Computed values

| compound | system | theory | remark | log10 uptake-rate ratio, Co(0001) over SiOCH, at 150 °C (lower bound) | upper bound of log_10(r_Co(0001)/r_SiOCH), r = uptake rate, at 150 °C |
|---|---|---|---|---|---|
| bare Co(0001) versus methylated amorphous SiO2 (a model of SiOCH), with 2.8 Si-CH3 and 1.4 OH per nm² | initial uptake of bis(ethylcyclopentadienyl)ruthenium after the inhibitor (dimethylamino)trimethylsilane (100 Pa; a layer with a one-molecule gap in each cell wherever it stays, which leaves SiOCH with none), precursor at 10 Pa | transition-state theory on optB88-vdW//r2SCAN+rVV10 (no better than guessing on published processes) | r2SCAN+rVV10 missed its lab check on sticking probabilities; first steps on ideal surfaces, not a film's selectivity; one patch of a glass that a learned potential made; the limits are for a further step that takes 1 s or no time; the slab may have a lower form; this approach missed its lab check on selectivity; uptake on Co(0001) is rough; uptake on SiOCH may be too high | 12.6 | 18.1 |